S at the Σ27 (115)[1-10] symmetric tilt grain boundary in fcc Cu, one solute atom per 1.00 nm² by r²SCAN (remark: not checked against measurements; the fracture surfaces are metastable) → E(solute at its as-cleaved free-surface site) − E(solute on a substitutional site in bulk Cu) -1.97 eV
AlHCp adsorbed on Al/Rh-terminated RhAl(110) by rev-vdW-DF2 (remark: some starts fell apart, so it may be short-lived) → closest Al(ads)–Rh(surf) contact 2.51 Å, shortest aluminum-aluminum bond from adsorbate to surface 2.59 Å, closest C(ads)–Al(surf) contact 2.26 Å, closest C(ads)–Rh(surf) contact 2.27 Å, r(Al–C) within the adsorbate 2.28 Å, length of the longest C-C bond within the adsorbed species 1.51 Å
gaseous BCl(OMe), name: chloro(methoxo)boron by ωB97X-D3(BJ) → r(B-Cl) 1.751 Å, r(B-O) 1.328 Å, Cl–B–O valence angle 122 deg
perovskite SrHfO3 with 1 Ga for Hf and 1 interstitial H in 8 formula units, lowest arrangement found, stress-free, space group P1, pseudocubic axes a ≤ b ≤ c by LDA (remark: not checked against measurements) → cell length a 4.014 Å, length of lattice vector b 4.023 Å, cell length c 4.034 Å, Vf.u. 65.13 Å3, average cation–anion–cation bond angle between linked octahedra 156.1 deg, max(abs(α − 90°), abs(β − 90°), abs(γ − 90°)) 0.5 deg
reactant-complex minimum on the gas-phase potential energy surface for Al(CH₃)₃ + B(OH)(OSiH₃)₂ → Al(OB(OSiH₃)₂)(CH₃)₂ + CH₄, singlet; second reactant: a molecular model of boron's hydroxyl; surface modeled: silica by PBE0-D3(BJ)//ωB97X-D3(BJ) (remark: not checked against measurements) → ΔH_298 with respect to the isolated reactants -64.1 kJ/mol
amorphous InGaZnO4 of low density (4.75 g/cm³), O atom (bonded to 2 In and 1 Ga; 3.78 Å from the defect) at interstitial H (charge -1; as H on metal; nearest metals In at 1.7 Å, Zn at 2.8 Å, Ga at 3.6 Å and Ga at 3.8 Å) by r²SCAN (remark: such values missed their lab check; a learned potential made the glass; usually not the lowest form at this charge) → ¹⁷O QCC (C_Q) 4.56 MHz, electric field gradient asymmetry parameter 0.80
fluorinated wurtzite ZnO(10-10), with 11.9 F per nm², Cl atom (in Cl3Hf; bonded to Hf, and to 2 Zn of the surface) of reacted HfCl4 (split into Cl3Hf (on F, O and Zn) and Cl (on Zn)), coverage = 0.75/nm2 by PBEsol ΔSCF on r2SCAN+rVV10 geometries (remark: not checked against measurements; the surface is metastable, as it has a lower form; other products may be lower) → Cl 2p3/2 XPS chemical shift referenced to the Cl atom bonded to Hf in the free HfCl₄ molecule -0.25 eV
conversion of [Zn(H₂O)₆]²⁺ to the neutral complex [Zn(HPO₄)(H₂O)₅] in aqueous solution by uptake of HPO₄²⁻ and loss of H₂O, ligand, in any protonation state: phosphate by ωB97M-V/C-PCM//B3LYP-D4 with no outer waters (remark: the same calculation in ωB97M-V/SMD missed its lab check) → log K for binding at 25 °C 21.1
In-Ga-Zn oxide (amorphous, 1:4:1 metal atomic ratio), O atom (bonded to 1 In and 2 Ga at 1.83 to 2.14 Å) (the highest in coupling of 3 such), defect-free, melt-quenched sample 2 by r2SCAN with semicore states (remark: such values missed their lab check; a learned potential made the glass) → ¹⁷O QCC (C_Q) 6.41 MHz
H/Si(100)-(2×1) (1 ML, one H per dimer atom), surface Si atom (bonded to 2 Si, and to 2 F of the adsorbate; level with the adsorbate-free surface's top heavy atom) beside reacted SF6 (split into F4S (with no bond to the surface) and 2 × F (on Si)), coverage = 0.85/nm2 by r2SCAN ΔSCF on r2SCAN+rVV10 geometries (remark: its lab check passed, but had no case like this; other products may be lower) → Si 2p3/2 BE (vs. E_vac of the adsorbate-free surface, one-point calibration to experiment) 106.23 eV, ΔBE(Si 2p3/2) vs. the substrate peak 2.38 eV, initial-state term of ΔEB(Si 2p3/2) relative to the substrate line 1.49 eV, Si 2p3/2 XPS shift due to final-state effects, measured from the substrate's own peak 0.89 eV
antipolar Pbca Hf₀.₅Zr₀.₅O₂ co-doped with 3.12% La and 3.12% Al on the cation sublattice and charge-compensated by 1.56% vacancies on the O sublattice, σ = 0, single SQS configuration, Hf₁₅Zr₁₅LaAlO₆₃ by r2SCAN+rVV10 (remark: not checked against measurements) → ΔE vs. Pca2_1 -18.1 meV per formula unit
AlN(10-10), with one NH2 on each top Al and one H on each top N, after adsorbing 4.3 HCl per nm², lateral cell area of 0.93 nm² by r2SCAN+rVV10 → vacuum potential energy step change from the unmodified surface, relative to the deep-slab potential 3.00 eV
quartz (silicon dioxide) (space group P3₂21), hydrogen interstitial defect neighboring a fluorine interstitial defect, overall spin moment 1 μB when the defect charge is -1, 0 μB when it is -2 by r²SCAN (remark: one charge is never the lowest (negative U); the pair isn't bound at some charges; such values missed their lab check) → Franck–Condon relaxation energy in charge state -1 after a vertical transition from charge state -2 1.80 eV, Huang-Rhys parameter for charge state -1, from the relaxed geometry of charge state -2 51, effective phonon energy ħΩ in charge state -1, along the -1/-2 configuration coordinate 30 meV, Franck–Condon relaxation energy in charge state -2 after a vertical transition from charge state -1 2.34 eV, Huang-Rhys parameter for charge state -2, from the relaxed geometry of charge state -1 41, effective phonon energy ħΩ in charge state -2, along the -1/-2 configuration coordinate 52 meV
rs-AlN with 8.33 cation% Mg and 4.17 cation% Ta, σ = 0, single SQS configuration, Al₄₂Mg₄Ta₂N₄₈ by r2SCAN+rVV10 → unit-cell volume per cation site 17.00 Å3
a C dangling bond (backed by three Si) near the interface of SiO2 on the polar faces of 4H-SiC (model 4), 0.8 Å into the 4H-SiC from interface 2, the C face, (000-1), of 4H-SiC against SiO2, total charge 0, reaction: C• + H2 → C-H + H by LC-ωPBE (remark: one path at one site in one model; the reactants have a lower arrangement; the same calculation in HSE06 missed its lab check) → Ea,fwd 0.22 eV
gas-phase reaction SiCl4 + HF → SiFCl3 + HCl by PBE0-D3(BJ) → reaction enthalpy change, ΔH_rxn (298 K) -42.9 kJ/mol, ΔS(298 K, 1 bar) for the reaction 13 J/(mol K)
alpha-Al2O3 (space group R-3c), interstitial Ni, in the growth that favours it most, with chemical potentials relative to the elements of 0 eV for Ni by r2SCAN with HSE06 band edges (remark: a lower state may be missing; an unsure finite-size correction; not checked against measurements) → charge-state +4 formation energy (EF at the VB maximum) -4.34 eV, charge-state +3 formation energy (EF at the VB maximum) -3.85 eV
gaseous SiH(NHtBu)2, name: bis(tert-butylamido)hydridosilicon by r2SCAN-D4//ωB97X-D3(BJ) (remark: not checked against measurements) → ionization energy without geometry relaxation 6.59 eV, first adiabatic ionization energy 5.29 eV, vertical first electron affinity 0.10 eV, adiabatic EA 0.86 eV, E(neutral) − E(anion) at the anion's equilibrium geometry 1.46 eV
gas-phase reaction AsBr3 → AsBr2 + Br by a collision-limit estimate on ωB97M(2)//PBE0-D3(BJ) (remark: not checked against measurements) → upper-limit estimate of log10(k∞ / s⁻¹) at T = 200 °C -10.1, upper-limit estimate of log10(k∞ / s⁻¹) at T = 300 °C -5.4, upper-limit estimate of log10(k∞ / s⁻¹) at T = 400 °C -2.1
tantalum metal (Ta) (space group Im3̄m), substitutional S on the Ta site at the maximum of the generalized stacking fault energy (GSFE) curve for 1/2[11̄1] slip on the (110) plane by r²SCAN (remark: not checked against measurements; a lower structure may be missing) → E_seg at the site nearest the fault plane, negative for binding -0.801 eV, Δγ per 1% of sites (dilute random solution estimate) -28.3 mJ/m²
β-Si3N4(0001) with 6.0 NH2 and 6.0 NH per nm², band of the rock of NH2 bonded to Si (the higher in wavenumber of 2 such; 4 modes per cell) at the reacting site after the step N-H* + MoCl5 → N-MoCl4* + HCl, 1.5 nm² cell by rev-vdW-DF2 (remark: such values missed their lab check in r2SCAN+rVV10; the product may have lower forms) → intensity-weighted mean harmonic frequency 877 cm-1
baddeleyite (zirconium oxide), carbon interstitial defect, spin-1/2 center with charge +3 and roughly C1 symmetry by HSE06 (remark: this charge is never the stable one) → spin population summed over all C atoms 0.59 electrons, spin population summed over all O atoms 0.36 electrons, spin population summed over all Zr atoms 0.05 electrons
isolated system of one neutral nickel atom and one neutral arsenic atom, most stable electronic state found, E = 0 for the dissociated atoms by scalar-relativistic PBE0 (remark: not checked against measurements) → interaction potential at an internuclear distance of 0.6 Å 807.0 eV, interaction potential at an internuclear distance of 0.7 Å 467.7 eV, interaction potential at an internuclear distance of 0.8 Å 277.3 eV, interaction potential at an internuclear distance of 0.9 Å 164.8 eV, interaction potential at an internuclear distance of 1 Å 96.79 eV, interaction potential at an internuclear distance of 1.1 Å 57.49 eV
hydrogenated amorphous silicon carbide (a-SiC:H, 42 at.% H, Si₄₀C₄₄H₆₀ cell), reaction Si-C + H2 → Si-H + H-C of one molecule with one Si-C bond, at one typical 1.88 Å bond of the attacked SiC4 unit, leaving-group C attached to 2 H and 2 Si, its other bonds at 107°, 108° and 111° to this one by r2SCAN+rVV10 (remark: this method missed its lab check on reaction energies; the glass is a bond-switching model) → reaction energy ΔE referenced to the isolated molecule and the bare glass, negative if favorable 1.05 eV
one Zr atom on a free-standing pristine ZrS₂ monolayer with the octahedral 1T structure by HSE06+rVV10 on r2SCAN+rVV10 geometries (remark: not checked against measurements) → trans-sheet penetration energy barrier measured from the as-landed position 2.52 eV
amorphous Ga-Zn oxide (Ga:Zn = 1:1), Ga atom (neighbours O at 1.81, 1.87 and 1.92 Å; nearest metal Zn at 2.79 Å; 2.84 Å from the defect) with the most spin in its sphere at an O vacancy holding one H (charge 0; as H on metal; the missing O was bonded to 2 Ga and 1 Zn; nearest metals Zn at 1.8 Å, Ga at 1.9 Å, Zn at 2.5 Å, Ga at 2.8 Å and Ga at 3.3 Å) by r²SCAN (remark: a learned potential made the glass; this form is never the stable one in HSE06) → l = 0 component of the spin population in the atom's PAW augmentation sphere 0.134 electrons, p-electron spin moment of the atom within its PAW sphere 0.117 electrons, d-projected spin population within the atomic PAW sphere 0.004 electrons
Br/Ge(100)-(2×1) with Br-Ge-Ge-Br dimers, etch step (*Ge)GeBr3 → *GeBr + GeBr2(g) (GeBr2 leaving; once the site has reacted with 2 Br2), periodic slab with a lateral area of 1.28 nm² by r2SCAN+rVV10 (remark: includes the strain of a crowded layer; its k-points omit Γ, so the gap may be too wide) → E_HOMO − E_vac of the slab before reaction -6.26 eV, E_LUMO − E_vac of the slab before reaction -5.19 eV
lone Se adatom on free-standing phosphorene-like (puckered) monolayer GeSe by dielectric-dependent range-separated hybrid r2SCAN (remark: an unsure charge correction; such values missed their lab check) → (0/2−) transition level above the valence band 1.98 eV, (0/2−) transition level below the conduction band 0.68 eV, vacuum-aligned ε(0/-2) -3.54 eV
molybdenum monophosphide (MoP) (space group P6̄m2), freestanding 0.84 nm (101̄0) film, asymmetric slab of 6 atomic layers, ordered Cl adlayer of 9.7 atoms/nm² on the P-terminated top surface, T = 300 K, transport along [0001] by r²SCAN (remark: not checked against measurements; the adsorbed atoms are so close that they probably repel and overlap) → width-normalized ballistic conductance 7.47 G₀/nm, ballistic electrical conductance divided by cross-section area 0.689 ×10¹⁵ S/m², ratio of ballistic conductance per cross-sectional area to that of the bulk 0.938, conductivity relative to bulk at the same constant relaxation time 0.492, G_bal/G_bal,clean along the same crystal direction 0.920
an isolated pair of neutral Pd and Lu atoms, lowest electronic state found, spin-unrestricted by scalar-relativistic r2SCAN → number of excess majority-spin electrons at a distance of 0.8 Å 3, number of excess majority-spin electrons at a distance of 0.9 Å 3, number of excess majority-spin electrons at a distance of 1 Å 1, number of excess majority-spin electrons at a distance of 1.1 Å 1, number of excess majority-spin electrons at a distance of 1.2 Å 1, number of excess majority-spin electrons at a distance of 1.3 Å 1
clean monoclinic HfO₂(1̄11) surface, etch step *HfF + HF(g) → *HfF-F + H (on 1 O) (HF splitting its H-F bond; once the site has reacted with 1 HF), lateral cell area of 1.31 nm² by r2SCAN+rVV10 → ΔZPE_ads (before reaction) 0.06 eV, reaction ZPE change, ΔZPE_rxn (product minus separated reactants) 0.12 eV
amorphous In-Ga-O with In:Ga = 2:1, Ga atom (bonded to 4 O at 1.83 to 1.86 Å), defect-free, melt-quenched sample 2 by r2SCAN with semicore states (remark: such values missed their lab check; a learned potential made the glass) → NQCC C_Q for Ga-71 -13.3 MHz